Q: What does r²SCAN give for a neutral H interstitial in Cd4SSeTe2 (P-4m2) (32-atom cell)?
A: The maximum host-atom displacement Δr$_{max}$ is 0.884 angstrom.

Task: estimate the r²SCAN result for the neutral O self-interstitial (O$_{i}$) in tetragonal La$_{2}$OSn$_{2}$Y$_{2}$ (I4/mmm) (35-atom supercell).
Answer: maximum host-atom displacement Δr$_{max}$ 0.296 angstrom

Task: estimate the r²SCAN result for a neutral O interstitial in AgNiTe2 (R-3m) (28-atom cell).
Answer: maximum host-atom displacement Δr$_{max}$ 0.458 angstrom

Q: What does r²SCAN give for a neutral Y interstitial in MgY4Te5 (I4/m) (30-atom cell)?
A: The maximum host-atom displacement Δr$_{max}$ is 2.572 angstrom.